| Compound | Space group | Method | Result |
|---|---|---|---|
| V5RhGa2 | P-4m2 | r2SCAN | shear modulus 102 GPa; Young's modulus 262 GPa; Poisson ratio 0.28; density 7.74 g/cm³; hydrostatic bulk modulus 199 GPa; universal anisotropy index 0.20 |
| AgIn12Ga6 | R-3 | r2SCAN | mean Bader basin volume (Ag) 25.1 Å³; mean Bader basin volume (In) 25.9 Å³; mean Bader basin volume (Ga) 22.0 Å³ |
| Fr2AgCl4 | P4/mmm | r2SCAN+rVV10 | energy of formation -1.55 eV per atom |
| ScPd2Ga | Fm-3m | r2SCAN | bulk modulus 142 GPa |
| Ca6Pd5Zn | Immm | r2SCAN | field gradient Vzz (Zn) -1.28 ×10²¹ V/m²; field gradient's asymmetry (Zn) 0.43; quadrupole coupling size (Zn) 3.77 MHz; highest NQR line (Zn) 1.10 MHz |
| EuNiO3 | Pnma | r2SCAN+U | resistivity times mean free path along worst axis 43.5 ×10⁻¹⁶ Ω m²; spin polarisation of current 100 % |
| Rb3Ag2SnCl9 | P-3m1 | r2SCAN+rVV10 | colour CIELAB (L*) 42; colour CIELAB (a*) -5; colour CIELAB (b*) 1; colour CIELAB (C*) 5 |
| C12H12N2O6 | P-1 | r2SCAN+rVV10 | electron mass (along a) 1.3 m_e |
| C10H14N2O4Se | P2_1 | r2SCAN+rVV10 | electron density of states mass 7.6 m_e; effective density of conduction states at 300 K 5.3e+20 per cm³; distance to the next conduction band 0.00 eV; hole mass 24 m_e; hole density of states mass 12 m_e; effective density of valence states at 300 K 1.1e+21 per cm³ |
| CsAuSe2 | P4/mbm | r2SCAN+rVV10 | theoretical least direct gap with spin-orbit coupling 1.42 eV |
| strontium silicofluoride (SrSiF6) | R-3 | r2SCAN | shear modulus 12.0 GPa; Young's modulus 28.2 GPa; Poisson ratio 0.18; density 3.48 g/cm³; hydrostatic bulk modulus 13.6 GPa; universal anisotropy index 32 |
| W2O3(PO4)2 | P21/m | HSE06 | theoretical band gap 3.83 eV |
| HoCr2Al20 | Fd-3m | r2SCAN | site moments without 4f moments (Ho) 0.04 μB; site moments without 4f moments (Cr) 1.73 μB |
| La2MgPt4Sb3 | P-4m2 | r2SCAN | electrons per atom (filled shells, Sb 5s) 1.5; band centre from the Fermi level (filled shells, Sb 5s) -10.42 eV; electrons per atom (filled shells, Sb 5p) 3.5; band centre from the Fermi level (filled shells, Sb 5p) -4.10 eV |
| KNaSrCl4 | Imma | r2SCAN+rVV10 | distance to the next valence band 0.01 eV |
| C5H3Br2Cl2HgN | P2_1/c | r2SCAN+rVV10 | theoretical band gap 3.26 eV |
| Nb5Ga2Sn | Fmmm | r2SCAN | plasma frequency 2.92 eV; rms Fermi velocity 2.91 ×10⁵ m/s; resistivity times mean free path 18.6 ×10⁻¹⁶ Ω m²; lowest plasma frequency 2.31 eV; highest plasma frequency 3.77 eV; resistivity times mean free path along best axis 13.2 ×10⁻¹⁶ Ω m² |
| ScPt3Si2 | C2/m | r2SCAN | states at the Fermi level 0.41 per eV per atom |
| NaCa3PtO6 | R-3c | r2SCAN | volume 12.4 Å³ per atom |
| Au4Sn2Bi3 | C2/m | r2SCAN+rVV10 | states at the Fermi level 0.44 per eV per atom |
| Y4Fe3B6 | C2/m | r2SCAN | largest spin moment within a sphere 3.02 μB |
| Sr2YPaP4 | P2/m | r2SCAN+rVV10 | hole mass (at 11° from [101]) 0.26 m_e; hole mass (along b) 0.62 m_e; hole mass (at 9° from [10−1]) 2.4 m_e |
| Rb3Br2Cl | Immm | r2SCAN+rVV10 | mean electron mass 0.40 electron masses |
| D03 copper(I) antimonide | - | r2SCAN | plasma frequency 4.79 eV; rms Fermi velocity 7.14 ×10⁵ m/s; resistivity times mean free path 16.7 ×10⁻¹⁶ Ω m² |